First-principles data

- phenol adsorbed on Si0.5Ge0.5(100)-(2×1), with one H on each dimer atom, undissociated, 0.82 molecules/nm²: RPBE-D3//r2SCAN+rVV10 (remark: not checked against measurements; one random arrangement of the alloy) E_slab+ads − E_slab − E_ads,free -0.37 eV
- the reaction CHCHCHC(C)CH* → CHCHCH* + CHCC* on Ni-terminated δ-Ni2Si(100) (axes b < a < c): RPBE//rev-vdW-DF2 transition-state energy relative to the adsorbed reactant 1.57 eV
- pristine TiN(100), reaction MeSH → SMe* + H* (by S-H scission, with the H going to the surface's N; MeSH = methanethiol), 1.16 nm² slab cell, gas phase at 10 Pa: transition-state theory on optB88-vdW//r2SCAN+rVV10 (remark: r2SCAN+rVV10 missed its lab check on sticking probabilities; with estimated vibrations) log10 of the first-order rate constant for reaction of the adsorbed species, in s⁻¹, at 250 °C 10.1
- amorphous In-Zn-O with In:Zn = 1:2, H atom (of a hydroxyl; nearest O at 0.985 and 1.76 Å; its O has Zn at 2.03 Å (which has 4 O), In at 2.20 Å (6 O)) at interstitial H (charge -1; as a hydroxyl; nearest metals Zn at 2.4 Å, In at 2.4 Å, In at 2.8 Å, Zn at 3.0 Å and In at 3.0 Å): LAK on r2SCAN geometries (remark: such values missed their lab check, which had only other elements; a learned potential made the glass; it may ionize in a larger cell; metals trap two of the electrons, and in HSE06 such forms are almost never as stable as charge +1) ²H quadrupole coupling constant C_Q 0.228 MHz, asymmetry parameter of the nuclear quadrupole interaction 0.12
- a-Ga2O3, O atom (bonded to 4 Ga; 3.50 Å from the defect) at an O vacancy (charge +2; the missing O was bonded to 3 Ga; nearest metals Ga at 2.1 Å, Ga at 2.4 Å, Ga at 3.0 Å, Ga at 3.2 Å and Ga at 3.5 Å): LAK on r2SCAN geometries (remark: such values missed their lab check; a learned potential made the glass; the structure isn't a minimum in HSE06; includes a lasting rearrangement of the glass) ¹⁷O quadrupolar coupling constant C_Q 2.63 MHz
- Fe-doped polar orthorhombic HfO2 (Pca2₁) with Fe on 6.25% of cation sites and charge-compensating vacancies on 1.56% of O sites, zero external stress, random alloy modelled by one Hf30Fe2O63 SQS: DFT-PBEsol (remark: not checked against measurements) BH 194 GPa, Hill-averaged shear modulus 100 GPa
- ruthenium aluminide (RuAl) [Pm-3m, no. 221], freestanding 1.04-nm-thick (100)-oriented thin film, thickness 7 atomic layers, two Al-terminated surfaces, plus an ordered top-side H adlayer, areal density 5.6 at./nm², T = 300 K, I ∥ [010]: RPBE on rescaled r2SCAN geometries (remark: not checked against measurements) width-normalised ballistic conductance for a chemical potential shift of -0.2 eV 11.9 G₀/nm, width-normalised ballistic conductance for a chemical potential shift of -0.1 eV 11.8 G₀/nm, width-normalised ballistic conductance for a chemical potential shift of +0.1 eV 8.61 G₀/nm, width-normalised ballistic conductance for a chemical potential shift of +0.2 eV 7.60 G₀/nm
- sphalerite-type Ga0.75Sc0.25N with B occupying 2.08% of the cation sublattice, zero external stress, random alloy modelled by one Ga35Sc12BN48 SQS: DFT-PBEsol (remark: not checked against measurements) a-axis length 4.566 Å
- Si–O bond cleavage in Si(OSiH3)(OH)2-OSiH3 (a cluster model of SiO2) by HF in aqueous solution, plus 3 explicit H2O, etchant conc. 1 M, proceeding associatively: PBE0-D3(BJ)/SMD//B3LYP-D4 (remark: this method missed its lab check) relative Gibbs energy of the pre-reactive complex (25 °C, separated reactants as zero) 12.6 kJ mol⁻¹, ΔG(separated reactants → TS1) for Si-F formation with 2 H transfers at 25 °C 57.4 kJ mol⁻¹, ΔG for forming the first intermediate, an adduct, from the separate reactants at 25 °C 44.3 kJ mol⁻¹, ΔG of the second intermediate vs. separated reactants (adduct, 25 °C) 45.6 kJ mol⁻¹, ΔG‡ for Si-O bond cleavage via TS3 measured from the separated reactants at 25 °C 50.0 kJ mol⁻¹, free energy of the product complex with respect to the isolated reactants at 25 °C 10.9 kJ mol⁻¹
- O adlayer on the mixed Co/Si-terminated CoSi2(110) surface, 1.21 nm² of surface per periodic cell: r2SCAN+rVV10//rev-vdW-DF2 (remark: not checked against measurements; the surface itself rearranges; may be too high, as it was run without spin) average formation energy per adsorbate with respect to O2 gas, 9.9 adsorbates/nm² -3.83 eV
- gaseous Zn(C2H5)(acac), 10 Pa in 100 Pa of N2, acac: acetylacetonate: unimolecular rate theory on PBE0-D3(BJ) (remark: the same calculation in ωB97M-V missed its lab check on main-group rates) decadic logarithm of the overall unimolecular decomposition rate by single-step reactions, in s⁻¹, at 100 °C -15.4, decadic logarithm of the overall unimolecular decomposition rate by single-step reactions, in s⁻¹, at 200 °C -9.4, decadic logarithm of the overall unimolecular decomposition rate by single-step reactions, in s⁻¹, at 300 °C -5.2, decadic logarithm of the overall unimolecular decomposition rate by single-step reactions, in s⁻¹, at 400 °C -1.6, T(k_tot = 0.01 s⁻¹) for one-step unimolecular decomposition 390 °C
- gaseous MoHF5⁺, doublet, rearranged, cation of: pentafluorohydridomolybdenum: ωB97X-D3(BJ) minimum Hirshfeld spin population on any F atom 0.01, highest Hirshfeld spin population among the fluorine atoms 0.09
- low-density a-InGaZnO4 model with ρ = 5.24 g·cm⁻³, O atom (of those within 4 Å) whose 1s level changes most at an O vacancy (charge +2): LAK on r2SCAN geometries (remark: such values missed their lab check; a learned potential made the glass; some sites aren't minima in HSE06; most sites include a lasting rearrangement of the glass) average magnitude of C_Q = e²qQ/h for ¹⁷O over the 3 sites with a bonding environment of 2 In and 1 Zn 4.00 MHz, average magnitude of C_Q = e²qQ/h for ¹⁷O over the 3 sites with a bonding environment of 2 In and 2 Zn 2.61 MHz, size of the quadrupole coupling C_Q of ¹⁷O (mean over the 5 sites where it's bonded to 1 In, 1 Ga and 1 Zn) 5.51 MHz
- pristine Si(001)(2×1), band of the Si-H stretch of SiH bonded to three Si (one mode per cell) at the reacting site after the step BH3(g) → BH2* + H* (at neighbouring atoms of two dimers in one row (bare Si and bare Ge)), cell covering 2.4 square nanometres: r2SCAN+rVV10 (remark: the product may have lower forms) vibrational frequency in the harmonic approximation 2159 cm⁻¹, anharmonic wavenumber estimated from a Morse potential 2078 cm⁻¹, ν̃_harm with H replaced by ²H 1553 cm⁻¹
- unsaturated bond on a Si atom bonded to three N atoms, close to the interface of Si3N4 on the polar faces of Al0.25Ga0.75N, 1.0 Å into the amorphous Si3N4 from interface 2, the N face, (000-1), of Al0.25Ga0.75N against Si3N4, total charge 0, reaction: among the atoms of Si• + HCl, a step that breaks N-Si and Si-H and forms N-H and Si-Cl: DFT-r2SCAN (remark: one path at one site in one model; a more direct path may be much lower; only H's modes are counted; not checked against measurements) ZPE correction to the forward barrier (H) -0.066 eV, forward-barrier shift from zero-point motion with deuterium -0.046 eV, zero-point correction to the reverse barrier with hydrogen -0.135 eV, zero-point correction to the reverse barrier with deuterium -0.096 eV, reaction-energy shift from zero-point motion for ¹H 0.070 eV, ZPE correction to ΔE_rxn with D in place of H 0.049 eV
- amorphous In-Ga-O with In:Ga = 1:1, O atom (neighbours Ga at 1.87 Å (which has 3 O), In at 2.26 Å (6 O), In at 2.27 Å (6 O), In at 2.39 Å (6 O); 2.6 Å from the defect) at an O vacancy (charge +1; the missing O was bonded to 1 In and 2 Ga; nearest metals Ga at 1.9 Å, Ga at 2.0 Å, In at 2.5 Å, In at 2.9 Å and Ga at 3.2 Å): DFT-r2SCAN (remark: a learned potential made the glass; it may ionize in a larger cell; this form is never the stable one in HSE06) s contribution to the local spin moment in the PAW sphere 0.009 electrons, p-electron spin moment of the atom within its PAW sphere 0.053 electrons
- In-P bond oxidation by H2O2 + H3O⁺ (aqueous, In(OH)2(H2O)-PH2 cluster as a model for InP), stepwise oxidation mechanism, with 3 additional explicit waters, etchant as a preformed complex at 1 M: r2SCAN-D4/SMD//B3LYP-D4 (remark: this method missed its lab check; includes the metal's uptake of water; the metal may hold too few waters) relative Gibbs energy of the pre-reactive complex (25 °C, separated reactants as zero) -57.8 kJ mol⁻¹, Gibbs energy of the first transition state relative to the separated reactants (P-O forms, O-O breaks and 2 H transfers, 25 °C) -3.7 kJ/mol, Gibbs energy of the first intermediate relative to the separated reactants (with the bond whole and no new group other than water on the metal after the oxidant has split, 25 °C) -362.9 kJ/mol, Gibbs energy of the second intermediate relative to the separated reactants (with the bond whole and a new group other than water on the metal after the oxidant has split, 25 °C) -364.8 kJ/mol, ΔG‡ for In-O bond formation via TS3 measured from the separated reactants at 25 °C -346.1 kJ mol⁻¹, Gibbs energy of the third intermediate relative to the separated reactants (with the bond whole and a new group other than water on the metal after the oxidant has split, 25 °C) -365.1 kJ/mol
- monoclinic hafnium oxide, Zr_Hf–H_i, charge -1, C1 symmetry, local vibrational mode: the 2nd highest of 3: DFT-r2SCAN vibrational frequency in the harmonic approximation 1398 cm⁻¹, harmonic frequency with the defect's H replaced by D 1002 cm⁻¹
- an O vacancy near the interface of amorphous Al2O3 on amorphous InGaZnO4, 6.4 Å into the amorphous InGaZnO4 from interface 1, total charge 0, reaction: the O vacancy + H2 → 2 H on its cations: r2SCAN+rVV10 (remark: one path at one site in one model; an end point may not be fully relaxed; more than one step, with one saddle converged; not checked against measurements) forward activation energy 1.50 eV
- RuH(PF3)3 on the (0001) surface of ruthenium: rev-vdW-DF2 (remark: this method missed its lab check; some starts fell apart, so it may be short-lived) formation energy referenced to solid Ru and gas-phase HF, PH3 and H2 -7.98 eV
- F atom elimination from LaF2 upon gas-phase electron capture to leave the LaF⁻ anion: ωB97M-V//ωB97X-D3(BJ) (remark: not checked against measurements) thermochemical reaction threshold ΔE(0 K) 5.95 eV
- single Sn atom adsorbed on Mo(110): RPBE (remark: the same calculation in r2SCAN+rVV10 missed its lab check on metal adatoms) adatom adsorption energy E_ads (gas-phase atom as zero, negative if bound) -3.858 eV
- solution-phase exchange [MoOF3(OH)(H2O)]⁻ + HF ⇄ [MoOF4(H2O)]⁻ + H2O (solvent: water): r2SCAN-D4/SMD//B3LYP-D4 with 12 explicit outer waters (remark: not checked against measurements, and ωB97M-V/SMD's mean absolute error on binding constants is 1.8 log units) log_10 K (25 °C) 3.6
- gaseous GaCl2(SMe)⁻, doublet, anion of: dichloro(methanethiolato)gallium: ωB97X-D3(BJ) vibrational zero-point energy 1.121 eV, min. harmonic vib. freq. 58 cm⁻¹, maximum harmonic wavenumber ν̃_max 3148 cm⁻¹
- gas-phase oxidative addition Rh(acac)(cod) + HI → RhH(acac)(cod)I, acac: acetylacetonate, cod: 1,5-cyclooctadiene: ωB97M-V//ωB97X-D3(BJ) (remark: this method missed its lab check on activation energies) enthalpy of activation at 298 K (singlet pathway, from separated reactants) 12.6 kJ mol⁻¹
- isolated system of one neutral chlorine atom and one neutral gallium atom, in the lowest electronic state located: scalar-relativistic r2SCAN highest occupied one-electron energy level at an internuclear separation of 0.5 Å -2.89 eV, highest occupied one-electron energy level at an internuclear separation of 0.6 Å -2.59 eV, highest occupied one-electron energy level at an internuclear separation of 0.7 Å -3.10 eV, highest occupied one-electron energy level at an internuclear separation of 0.8 Å -3.66 eV, highest occupied one-electron energy level at an internuclear separation of 0.9 Å -3.98 eV, highest occupied one-electron energy level at an internuclear separation of 1 Å -4.21 eV
- gas-phase dissociative ionization e⁻ + InF3(PMe3) → InF2(PMe3) + F⁺ + 2 e⁻: PBE0-D3(BJ)//ωB97X-D3(BJ) (remark: not checked against measurements) thermochemical reaction threshold ΔE(0 K) 22.13 eV
- amorphous In-Zn-O with In:Zn = 1:3, O atom (bonded to 2 In and 2 Zn; 3.73 Å from the defect) at an O vacancy holding two H (charge +2; as one H on metal and a hydroxyl; the missing O was bonded to 1 In and 3 Zn; nearest metals Zn at 1.9 Å, Zn at 1.9 Å, In at 2.4 Å, Zn at 2.5 Å and Zn at 3.0 Å): DFT-r2SCAN (remark: such values missed their lab check; a learned potential made the glass) ¹⁷O quadrupolar coupling constant C_Q 3.23 MHz, asymmetry parameter of the nuclear quadrupole interaction 0.27
- Gd-doped polar orthorhombic Hf0.5Zr0.5O2 (Pca2₁) with Gd on 6.25% of cation sites and charge-compensating vacancies on 1.56% of O sites, 0 GPa, one Hf15Zr15Gd2O63 quasirandom supercell, spatially uniform +P to −P switching, cross-plane oxygen motion through Pbcm: DFT-r2SCAN (remark: the same calculation in r2SCAN+rVV10 missed its lab check; real films switch at far lower fields) forward-switching intrinsic Ec, from the steepest gradient of the energy–polarization path 17.7 MV/cm, Ec,int from the path's maximum slope, backward direction 16.9 MV/cm
- β-Si3N4(0001) with 6.0 NH2/nm² and 6.0 NH/nm², cell's unreacted N-H bonds (22, held in place) around the step N-H* + SiMe2(NMe2)2 → N-SiMe(NMe2)2* + CH4, cell covering 1.5 square nanometres: PBEsol Born charges (remark: not checked against measurements; rough, from few k-points) summed IR stretch intensity (before the step, E ⊥ surface) 230 km/mol
- NH3⁺ + Ru(CO)4 + 2e⁻ fragmentation channel of gas-phase Ru(CO)4(NH3) under electron impact: r2SCAN-D4//ωB97X-D3(BJ) (remark: not checked against measurements) thermochemical reaction threshold ΔE(0 K) 10.90 eV
- AlBr + O⁺ dissociation channel of isolated AlOBr⁺: ωB97M-V//ωB97X-D3(BJ) (remark: not checked against measurements) dissociation energy at 0 K 8.28 eV